First-principles data

Calculations on a neutral Se(i) center in Y4GeBiSe2 (space group P2/m, #10) (32-atom simulation cell, with respect to the elemental phases) with mBEEF (remark: doubtful: it includes the strain energy of another functional's geometry) yield an energy of formation of 0.65 eV. Calculations on a neutral Ir vacancy in TaMoIr2 (space group P4/mmm) (32-atom cell, from the pure elements) with HSE06 (remark: doubtful: it includes the strain energy of another functional's geometry) yield an energy of formation of 4.10 eV. Calculations on a neutral Vac(Sn) center in SnY2C (space group R-3m, #166) (28-atom simulation cell, with respect to the elemental phases) with r2SCAN+SOC (remark: doubtful: it includes the strain energy of another functional's geometry) yield an energy of formation of 1.64 eV. Calculations on a neutral As(Ga) center (site 1 of 2) in AlGa2In3As6 (space group Pm, #6) (24-atom simulation cell, with respect to the elemental phases) with HSE06 (remark: doubtful: it includes the strain energy of another functional's geometry) yield an energy of formation of 2.21 eV. Calculations on a neutral Mo(Nb) center (next to 4 Mo and 4 Nb) in MoVNb2 (space group F-43m, #216) (32-atom simulation cell, with respect to the elemental phases) with mBEEF (remark: doubtful: it includes the strain energy of another functional's geometry) yield an energy of formation of -0.23 eV. With MS1, we obtain for a neutral Va(Mo) center in MoV5 (space group P-3m1, #164) (36-site supercell, μ_V at the V-rich limit) (remark: doubtful: it includes the strain energy of another functional's geometry) an energy of formation of 2.99 eV. Calculations on a neutral Pd(Al) center in AlZnPdBa (space group R3m, #160) (32-atom simulation cell, with respect to the elemental phases) with optB88-vdW (remark: doubtful: it includes the strain energy of another functional's geometry) yield an energy of formation of -0.07 eV. Calculations on a neutral Rh(Ni) center in Sn2RhNiLa (space group P4/nmm, #129) (30-atom simulation cell, with respect to the elemental phases) with HSE06 (remark: doubtful: it includes the strain energy of another functional's geometry) yield an energy of formation of -0.74 eV.